Computed values

Pa6P2Te3S (#12) | r2SCAN+rVV10 | Pa 6d orbital occupancy per atom: 3.1 | Pa 5f orbital occupancy per atom: 1.7 | occupied Pa 5f band center relative to the Fermi level: -1.06 eV | P 3p orbital occupancy per atom: 3.1 | occupied P 3p band center relative to the Fermi level: -3.59 eV | Te 5s orbital occupancy per atom: 1.5
C14 YOs2 (#194) | DFT (r2SCAN) | cell volume per atom: 17.9 Å³ per atom
PtAsSe (P213) | DFT (r2SCAN) | electric field gradient (EFG) V_zz at arsenic nuclei: 17.4 ×10²¹ V/m² | arsenic electric field gradient (EFG) asymmetry parameter: 0.00 | As quadrupolar coupling magnitude: 131 MHz | highest zero-field quadrupole resonance frequency of the As nuclei: 65.6 MHz | electric field gradient (EFG) V_zz at selenium nuclei: 7.03 ×10²¹ V/m² | selenium electric field gradient (EFG) asymmetry parameter: 0.00
Ag3VCl7 (Cm) | hybrid DFT (HSE06) | calculated direct band gap: 1.39 eV
HfPd9Bi2 (#123) | DFT (r2SCAN) | minimum hafnium–palladium bond distance d_min: 2.79 Å | nearest-neighbour Pd–Pd distance: 2.79 Å | minimum palladium–bismuth bond distance d_min: 2.87 Å
K4Mo2O6S2·3H2O (C2/c) | hybrid DFT (HSE06) | calculated band gap: 4.39 eV
Ba2MgBiSb (Cmc21) | r2SCAN+rVV10 shifted to the HSE06 gap | real part of the refractive index for E ∥ a at 589 nm: 3.97 | refractive index along the b axis at 589 nm: 4.08 | real part of the refractive index for E ∥ c at 589 nm: 4.22
Ba2CrS3 (#62) | r2SCAN+rVV10 | largest sphere-integrated spin magnetic moment: 3.25 μ_B | mean spin-splitting energy over the uppermost 1 eV of the occupied bands: 0.002 eV | mean spin-splitting energy over the first 1 eV of the unoccupied bands: 0.005 eV | highest degree of spin polarisation of an electric current: 8 % | relative energy of the lowest-lying non-altermagnetic spin structure (lowest altermagnet taken as zero): 1.4 meV per magnetic atom
Hf3GeO8 (#121) | GW (G₀W₀@r2SCAN) | calculated direct band gap: 7.13 eV | quasiparticle weight at the valence band maximum: 0.78 | QP weight at the CBM: 0.83 | calculated fundamental gap including spin–orbit effects: 6.90 eV | calculated direct band gap with SOC: 7.04 eV
MAX-phase V2GaC | DFT (r2SCAN) | volume-normalised absorption cross-section of a small spherical particle in water over 400–700 nm: 11 μm²/μm³ | volume-normalised absorption cross-section of a small spherical particle in water over 700–1350 nm: 5.9 μm²/μm³
Ag5Ga2Al2 (#12) | DFT (r2SCAN) | volume-normalised absorption cross-section of a small spherical particle in water over 400–700 nm: 9.4 μm²/μm³ | volume-normalised absorption cross-section of a small spherical particle in water over 700–1350 nm: 2.6 μm²/μm³
SrNiRhGe2 (#119) | DFT (r2SCAN) | ħω_p: 4.12 eV | Fermi-surface rms average of v_F: 4.86 ×10⁵ m/s | ρ_0λ product: 15.0 ×10⁻¹⁶ Ω m² | ω_p,min: 4.05 eV | largest principal plasma frequency: 4.15 eV | product of resistivity and electron mean free path along the most favourable axis: 13.6 ×10⁻¹⁶ Ω m²
Ba2Au4GaSi3 (#115) | DFT (r2SCAN) | ħω_p: 4.92 eV | Fermi-surface rms average of v_F: 6.84 ×10⁵ m/s | ρ_0λ product: 14.3 ×10⁻¹⁶ Ω m² | ω_p,min: 4.04 eV | largest principal plasma frequency: 5.30 eV | product of resistivity and electron mean free path along the most favourable axis: 12.0 ×10⁻¹⁶ Ω m²
La6Au2ON (P21/c) | r2SCAN+rVV10 | minimum lanthanum–nitrogen bond distance d_min: 2.57 Å | minimum lanthanum–oxygen bond distance d_min: 2.61 Å | minimum lanthanum–gold bond distance d_min: 3.05 Å
Rb3(O2)F5 (Cc) | hybrid DFT (HSE06) | calculated direct band gap: 2.91 eV
ScPd2InGa2 (#164) | DFT (r2SCAN) | ρλ along the worst axis: 11.0 ×10⁻¹⁶ Ω m²